Crystal; Symmetry; Case; Method; Remark; Result
ordered In0.5Al0.5As; P3m1; -; optB88-vdW; -; directional harmonic mean hole mass ⟨1/m_h*⟩⁻¹ 0.151 mₑ
LiBiZr2Se6; Pmm2; P = 2 GPa; PBE0; -; theoretical smallest direct gap 2.329 eV
Pt5InPb; P4/mmm; -; PET-OMat-S (machine-learned potential); -; lowest optical phonon frequency at Γ (imaginary shown as negative) 60.33 1/cm
PtNi3Si4; Pm; (001) in-plane biaxial strain of -0.5%; MACE-MPA-0 (machine-learned potential); -; "ΔE vs. the undeformed cell 0.480 meV per atom; avg. in-plane stress (+ = tension) -1.199 GPa"
Nb4W2C3; C2/m; -; PBE; -; density of states within about 0.2 eV of the Fermi energy 0.421 states/eV per atom
Ga5Al3P4As4; R3m; -; PBEsol; -; heat of formation -0.41 eV/atom
Y6ScGaN8; C2/m; +3% [010] uniaxial strain, lateral dimensions fixed; PET-OMat-S+D3(BJ) (machine-learned potential); -; "ΔE vs. the undeformed cell 11.58 meV per atom; uniaxial tensile stress (negative in compression) 8.900 GPa"
Nd2Li3Ag; R-3m; uniaxial strain ε = +2% along [0001]; PBEsol; -; theoretical bandgap 0.00 eV
Li2Cu2MoS4; I-42m; -; PET-OMat-S (machine-learned potential); -; lowest optical phonon frequency at Γ (imaginary shown as negative) 76.74 1/cm
MnFeF4; Cmmm; -; RPBE; -; magnetic moment 0.17 μB/atom
cubic perovskite KMgF3; Pm-3m; (110) in-plane biaxial strain of +0.5%; GW (G₀W₀@PBE); -; theoretical smallest direct gap 11.32 eV
ordered W0.5Mo0.5Te2; -; freestanding sheet; HSE06; -; theoretical bandgap 1.48 eV
GaVTe4; P2/m; uniaxial strain ε = -0.5% along [001]; PBE+D3(BJ); -; magnetic moment 0.00 μB/atom
ordered Sn0.125Ge0.875Se; Cm; -; LDA; doubtful: it includes the strain energy of another functional's geometry; heat of formation -0.19 eV/atom
CsMgF3; Pm-3m; -; PBEsol; -; mean atomic volume 14.6 Å³/atom
HfTa2C3; P21/m; -; PET-OMAD-S (machine-learned potential); -; mean atomic volume 11.3 Å³/atom
Ba2ZrTiO6; Amm2; +3% (001) biaxial strain, out-of-plane dimension fixed; PET-OMAD-S (machine-learned potential); -; "ΔE vs. the undeformed cell 24.57 meV per atom; avg. in-plane stress (+ = tension) 8.799 GPa"
CdGa5P4; R3m; -; PBE; -; density of states within about 0.2 eV of the Fermi energy 0.219 states/eV per atom
Cd4SSeTe2; Pm; (001) in-plane biaxial strain of -3%; PW91; doubtful: the gap is so narrow that the bands may be crossed or inverted; theoretical smallest direct gap 0.087 eV
Sc2CoNiO6; P4mm; -; PBEsol; -; "density of states within about 0.2 eV of the Fermi energy 0.354 states/eV per atom; spin polarisation of the electronic states near the Fermi level -43.76 %; maximum local spin moment 0.528 Bohr magnetons"
TiSi3O8; R3m; -4.5% uniaxial strain along [1-100]; PBEsol; -; "lattice parameter along the a axis 5.230 Å; cell parameter along the c axis 27.21 Å; volumetric mass density 1.948 g/cm³; average nearest-neighbour interatomic distance 1.623 Å; minimum distance from Ti to its nearest neighbors 1.751 Å; longest Ti–X distance (X = first-shell neighbor) 1.817 Å"
VTaSe4; P-6m2; -; PBE+D3(BJ); -; "lattice parameter along the a axis 3.375 Å; cell parameter along the c axis 12.08 Å; volumetric mass density 7.634 g/cm³; average nearest-neighbour interatomic distance 2.541 Å; minimum distance from Se to its nearest neighbors 2.498 Å; longest Se–X distance (X = first-shell neighbor) 2.584 Å"
Mo2SSe2Te; P3m1; +1.5% (0001) biaxial strain, out-of-plane dimension fixed; rev-vdW-DF2; -; CBM effective mass 0.66 mₑ
ZrSnSe4; P-3m1; +2.4% biaxial strain in the (0001) plane, other dimensions held; MACE-MPA-0+D3(BJ) (machine-learned potential); -; "ΔE vs. the undeformed cell 10.53 meV per atom; avg. in-plane stress (+ = tension) 2.645 GPa"